First-principles data

formula	space group	case	theory	bulk modulus [GPa]
Nb₂TaC₃	P3̄m1	-	r2SCAN	320
ordered Zr₀.₅Hf₀.₅N	P6̄m2	-	MACE-MPA-0 (machine-learned potential)	249
RbAg₃Cl₄	Pm3̄m	-	PBEsol	39
InBP₂	P4̄m2	-	PBEsol	100
RbNa₂	P3̄m1	-	PBEsol	5
blue gold (AuIn₂)	-	at 4 GPa	PET-OMAD-S (machine-learned potential)	91
TiTaW₂	P4mm	-	MACE-MPA-0 (machine-learned potential)	187
MgBNi₃	Pm3̄m	-	PET-OMAD-S (machine-learned potential)	156